Calculated properties

According to rev-vdW-DF2//r²SCAN+rVV10, the reaction O-H* + Ru(cymene)(chd) → O-Ru(chd)(cymene·H)* (Ru(cymene)(chd) = (1,3-cyclohexadiene)(p-cymene)ruthenium) on TiN(111), with a full layer of O in the places of the next N, and H on one O in three (0.93 nm² cell) (remark: r2SCAN+rVV10 missed its lab check on barriers; from a constrained structure, not a true saddle) has a TS energy relative to separated reactants of 0.22 eV.
At the transition-state theory on HSE06-D3(BJ)//r²SCAN+rVV10 level, the reaction O-H* + Y(MeCp)3 → O-Y(MeCp)2* + MeCpH (Y(MeCp)3 = tris(methylcyclopentadienyl)yttrium) at a full inhibitor layer of butanethiol (bound by BuSH + OH* → C4H9S* + H2O; 3.3 per nm²), less one molecule per cell, on amorphous HfO<sub>2</sub> with 6.7 OH/nm² (10 Pa gas pressure, 1.19 nm² cell) (remark: not checked against measurements; an unconfirmed saddle; one patch of a glass that a learned potential made; the separated products may be too high; with estimated vibrations) shows a log10 of the net rate per site in s⁻¹ at 150 °C, for this reaction in the absence of competing ones of 2.6, a log10 of the net rate per site in s⁻¹ at 250 °C, for this reaction in the absence of competing ones of 2.7 and a log10 of the net rate per site in s⁻¹ at 350 °C, for this reaction in the absence of competing ones of 1.9.
At the transition-state theory on rev-vdW-DF2//r²SCAN+rVV10 level, the reaction Ru(tmm)(CO)3 → Ru(tmm)(CO)2* + CO* (Ru(tmm)(CO)3 = tricarbonyl(trimethylenemethane)ruthenium) at a full inhibitor layer of butanethiol (bound by BuSH → C4H9S* + H*; 4.4 per nm²) on clean NiSi(010) facet (space group No. 62 in the Pnma setting, shortest lattice vector b) (10 Pa gas pressure, 1.13 nm² cell) (remark: not checked against measurements; a by-product's leaving isn't counted; the product can fall back, so it assumes a further step that takes 1 s; the slab has a lower form; with estimated vibrations) shows a log10 of the net rate per site in s⁻¹ at 150 °C, for this reaction in the absence of competing ones of -31.9, a log10 of the net rate per site in s⁻¹ at 250 °C, for this reaction in the absence of competing ones of -28.8 and a log10 of the net rate per site in s⁻¹ at 350 °C, for this reaction in the absence of competing ones of -26.7.
At the r²SCAN+rVV10 level, tricarbonyl(trimethylenemethane)ruthenium adsorbed on a full inhibitor layer of aniline (bound by aniline → C6H6N* + H*; 2.7 per nm²) on clean, unfunctionalized surface of amorphous Al<sub>2</sub>O<sub>3</sub> (supercell area of 1.11 nm²) (remark: not checked against measurements; one patch of a glass that a learned potential made) shows a molecular ΔE<sub>ads</sub> (negative for binding) of -0.98 eV.
According to ωB97M-V//r²SCAN+rVV10, the reaction O-[C3H9Si]* + Mo(MeCp)(CO)2(NO) → O-Mo(CO)2(NO)* + [C3H9Si]MeCp (Mo(MeCp)(CO)2(NO) = dicarbonyl(methylcyclopentadienyl)(nitrosyl)molybdenum) at a full inhibitor layer of (dimethylamino)trimethylsilane (bound by SiMe3(NMe2) + H* → SiC3H9* + C2H7N; 2.8 per nm²), less one molecule per cell, on amorphous SiO<sub>2</sub> with 4.1 OH/nm² (supercell area of 1.45 nm²) (remark: not checked against measurements; a higher saddle may lie on the way; an unconfirmed saddle; one patch of a glass that a learned potential made; the slab has a lower form) has a TS energy relative to separated reactants of 2.91 eV and an activation energy from the adsorbed state of 3.70 eV.
At the r²SCAN+rVV10 level, the reaction [C2H3O2]* + Ru(PhEt)(Et-chd) → [C2H3O2]Ru(PhEt)* + Et-chd (Ru(PhEt)(Et-chd) = (1-ethyl-1,4-cyclohexadiene)(ethylbenzene)ruthenium) at a full inhibitor layer of acetic acid (bound by AcOH → C2H3O2* + ½ H2; 6.7 per nm²), less one molecule per cell, on clean Cu(111) surface (supercell area of 1.48 nm²) (remark: not checked against measurements) shows a reaction energy from the separated reactants to the separated products of 1.60 eV.
According to transition-state theory on HSE06-D3(BJ)//r²SCAN+rVV10, the reaction C2H5O* → C2H4O + H* at a full inhibitor layer of ethanol (bound by EtOH + OH* → C2H5O* + H2O; 5.7 per nm²) on wurtzite CoO(0001) with 5.7 bridging OH per nm² (a model of native cobalt oxide) (supercell area of 1.40 nm²) (remark: r2SCAN+rVV10 missed its lab check on layers' densities and losses; an unconfirmed saddle; the loss may only thin the layer; the saddle may be that of another motion; with estimated vibrations) has a log10 of the net rate per site in s⁻¹ at 150 °C, for this reaction in the absence of competing ones of -5.5, a log10 of the net rate per site in s⁻¹ at 250 °C, for this reaction in the absence of competing ones of -0.9, a log10 of the net rate per site in s⁻¹ at 350 °C, for this reaction in the absence of competing ones of 2.1 and a log10 of the net rate per site in s⁻¹ at 450 °C, for this reaction in the absence of competing ones of 4.1.
According to transition-state theory on rev-vdW-DF2//r²SCAN+rVV10, tricarbonyl(trimethylenemethane)ruthenium adsorbed on a full inhibitor layer of (dimethylamino)trimethylsilane (bound by SiMe3(NMe2) → SiC5H14N* + ½ H2; 2.0 per nm²) on bare Rh(111) (0.99 nm² cell) (remark: not checked against measurements; its electronic state is in doubt; r2SCAN+rVV10's magnetism here may be an artefact; with estimated vibrations) has an Arrhenius activation energy of molecular desorption at 250 °C of 0.55 eV, a log10 k<sub>des</sub> (k<sub>des</sub> in s⁻¹) for desorption of the intact molecule at 150 °C of 11.0 and a log10 k<sub>des</sub> (k<sub>des</sub> in s⁻¹) for desorption of the intact molecule at 250 °C of 12.3.
According to transition-state theory on r²SCAN+rVV10, the reaction C5H7N2* + H2O → IMe + OH* at a full inhibitor layer of 1,3-dimethylimidazol-2-ylidene (bound by IMe → C5H7N2* + ½ H2; 3.8 per nm²) on clean Ru(0001) surface (10 Pa gas pressure, 1.57 nm² cell) (remark: this method missed its lab check on layers' densities and losses; may be too slow, as its settled product isn't used; the loss may only thin the layer; with estimated vibrations) has a log10 of the net rate per site in s⁻¹ at 150 °C, for this reaction in the absence of competing ones of -16.8, a log10 of the net rate per site in s⁻¹ at 250 °C, for this reaction in the absence of competing ones of -12.1, a log10 of the net rate per site in s⁻¹ at 350 °C, for this reaction in the absence of competing ones of -8.9 and a log10 of the net rate per site in s⁻¹ at 450 °C, for this reaction in the absence of competing ones of -6.6.
According to RPBE//r²SCAN+rVV10, the reaction C4H12NSi* + H2 → C4H13NSi + H* at a full inhibitor layer of bis(dimethylamino)dimethylsilane (bound by SiMe2(NMe2)2 + H* → SiC4H12N* + C2H7N; 1.9 per nm²) on disordered RuO2 layer on Ru(0001), with 3.8 OH per nm² (a model of ruthenium's native oxide) (1.57 nm² cell) (remark: r2SCAN+rVV10 missed its lab check on layers' densities and losses; its electronic state is in doubt; one patch of a glass that a learned potential made; the reference surface relaxed to a lower form) has an activation energy from the adsorbed state of 2.23 eV, a TS energy relative to separated reactants of 2.28 eV, a reaction energy from the separated reactants to the adsorbed products of 0.46 eV, a reaction energy from the separated reactants to the separated products of 0.51 eV, an overall energy change from isolated reactants to isolated products (with annealing of the surface) of 0.22 eV and a reaction energy for desorption of the gaseous product of 0.05 eV.
According to rev-vdW-DF2//r²SCAN+rVV10, the reaction O-[C3H9Si]* + Ru(EtCp)2 → O-Ru(EtCp)* + [C3H9Si]EtCp (Ru(EtCp)2 = bis(ethylcyclopentadienyl)ruthenium) at a full inhibitor layer of (dimethylamino)trimethylsilane (bound by SiMe3(NMe2) + H* → SiC3H9* + C2H7N; 2.5 per nm²) on NH<sub>2</sub>/OH/NH-terminated amorphous Si<sub>2</sub>N<sub>2</sub>O (1.7, 3.4 and 3.4 groups/nm², respectively) (supercell area of 1.18 nm²) (remark: not checked against measurements; from a constrained structure, not a true saddle; its edge-sharing tetrahedra may be unusually reactive; one patch of a glass that a learned potential made; the slab has a lower form) has a TS energy relative to separated reactants of 4.89 eV and an activation energy from the adsorbed state of 5.48 eV.
At the transition-state theory on optB88-vdW//r²SCAN+rVV10 level, tetrakis(ethylmethylamido)hafnium adsorbed on a full inhibitor layer of butanethiol (bound by BuSH → C4H9S* + ½ H2; 6.1 per nm²), less one molecule per cell, on clean W(110) surface (supercell area of 1.48 nm²) (remark: not checked against measurements; the reference layer relaxed to a lower form; with estimated vibrations) shows a log10 k<sub>des</sub> (k<sub>des</sub> in s⁻¹) for desorption of the intact molecule at 150 °C of 10.3 and a log10 k<sub>des</sub> (k<sub>des</sub> in s⁻¹) for desorption of the intact molecule at 250 °C of 12.2.
According to r²SCAN+rVV10, the reaction HfCp(NMe2)3 → Hf(C5H5)(NMe2)2* + NMe2* (HfCp(NMe2)3 = (cyclopentadienyl)tris(dimethylamido)hafnium) on clean Pt(111) surface (supercell area of 1.07 nm²) (remark: crowded by its periodic images; other bonds change too; the saddle covers only part of the step; the saddle may be that of another motion) has a QTAIM charge of the reacting Hf atom at the transition state of 2.24 e and a QTAIM charge of the reacting N atom at the transition state of -0.92 e.
According to transition-state theory on optB88-vdW//r²SCAN+rVV10, H2 adsorbed on amorphous Si3N4 with 4.3 NH2 and 4.3 NH per nm², carrying the product of N-H* + Ru(acac)2(CO)2 → N-Ru(acac)(CO)2* + Hacac (10 Pa gas pressure, 2.33 nm² cell) (remark: not checked against measurements; one patch of a glass that a learned potential made; the precursor's own reaction is doubtful; the slab has a lower form) has a log10 of the equilibrium site occupancy (fraction of sites) by the intact molecule at 250 °C, neglecting reactions of -7.9.
According to transition-state theory on optB88-vdW//r²SCAN+rVV10, the reaction C3H9Si* + H2 → C3H10Si + H* at a full inhibitor layer of (diethylamino)trimethylsilane (bound by SiMe3(NEt2) → C4H10N* + SiC3H9*; 1.3 per nm²) on clean Mo(110) surface (10 Pa gas pressure, 1.54 nm² cell) (remark: r2SCAN+rVV10 missed its lab check on layers' densities and losses; a barrierless path may exist; a lower path may exist; the adsorbed product is no minimum; the saddle may be that of another motion) has a log10 of the net rate per site in s⁻¹ at 150 °C, for this reaction in the absence of competing ones of -4.7, a log10 of the net rate per site in s⁻¹ at 250 °C, for this reaction in the absence of competing ones of -3.2, a log10 of the net rate per site in s⁻¹ at 350 °C, for this reaction in the absence of competing ones of -2.2 and a log10 of the net rate per site in s⁻¹ at 450 °C, for this reaction in the absence of competing ones of -1.5.
At the r²SCAN+rVV10 level, the reaction O-H* + Ru(EtCp)2 → O-Ru(EtCp)* + EtCpH (Ru(EtCp)2 = bis(ethylcyclopentadienyl)ruthenium) at a full inhibitor layer of bis(dimethylamino)dimethylsilane (bound by SiMe2(NMe2)2 + H* → SiC4H12N* + C2H7N; 2.0 per nm²), less one molecule per cell, on amorphous MoO<sub>3</sub> with 4.1 OH/nm² (model of the native oxide on Mo) (supercell area of 1.46 nm²) (remark: not checked against measurements; one patch of a glass that a learned potential made) shows a reaction energy from the separated reactants to the adsorbed products of -0.48 eV and a reaction energy from the separated reactants to the separated products of 0.88 eV.
According to transition-state theory on HSE06-D3(BJ)//r²SCAN+rVV10, the reaction Ge-H* + MoO2Cl2 → Ge-MoO2Cl* + HCl on hydrogen-passivated Si<sub>0.5</sub>Ge<sub>0.5</sub>(100)-(2×1) surface with a single H on every dimer atom (10 Pa gas pressure, 1.22 nm² cell) (remark: r2SCAN+rVV10 missed its lab check on sticking probabilities; one random arrangement of the alloy; with estimated vibrations) has a log10 of the net rate per site in s⁻¹ at 150 °C, for this reaction in the absence of competing ones of -5.2, a log10 of the net rate per site in s⁻¹ at 250 °C, for this reaction in the absence of competing ones of -4.1, a log10 of the net rate per site in s⁻¹ at 350 °C, for this reaction in the absence of competing ones of -3.4 and a log10 of the net rate per site in s⁻¹ at 450 °C, for this reaction in the absence of competing ones of -2.9.
At the r²SCAN+rVV10 level, the reaction HfCp(NMe2)3 → Hf(C5H5)(NMe2)2* + NMe2* (HfCp(NMe2)3 = (cyclopentadienyl)tris(dimethylamido)hafnium) on bare cubic TaN(100), distorted (supercell area of 1.54 nm²) (remark: a structure isn't fully relaxed; the ideal slab's distortion is peculiar to this cell) shows a d<sub>TS</sub>(Hf–N) of the bond cleaved in the reaction of 3.86 Å, a lower bound on the imaginary frequency of the transition state of 150 cm-1 and a ZPE correction to E<sub>TS</sub> (reference: separated reactants) of 0.09 eV.
At the r²SCAN+rVV10 level, RuO4 adsorbed on Si(110):H with one Si–H bond per top-layer atom (supercell area of 1.25 nm²) (remark: a lower, reacted state exists; an electron probably moves on adsorption) shows a shortest ruthenium–silicon distance, from the molecule to the surface of 3.89 Å.
At the RPBE//r²SCAN+rVV10 level, the reaction C2H5O* → C2H4 + OH* at a full inhibitor layer of ethanol (bound by EtOH → C2H5O* + H*; 5.1 per nm²) on bare TiSi<sub>2</sub> (C54) (001) (supercell area of 1.57 nm²) (remark: r2SCAN+rVV10 missed its lab check on layers' densities and losses; the slab has a lower form) shows a reaction energy to the adsorbed products of 1.14 eV, a ΔE<sub>rxn</sub> to the separated products of 0.72 eV and a reaction energy for desorption of the gaseous product of -0.42 eV.
According to optB88-vdW//r²SCAN+rVV10, the reaction RuCp2 → C10H9Ru* + H* (by C-H scission; RuCp2 = bis(cyclopentadienyl)ruthenium) on uncovered WC(0001) terminated by W (supercell area of 0.88 nm²) (remark: r2SCAN+rVV10 missed its lab check on barriers; a lower, reacted state exists; the adsorbed molecule has a nearly broken bond; the saddle may be that of another motion) has an activation energy from the adsorbed state of 0.40 eV.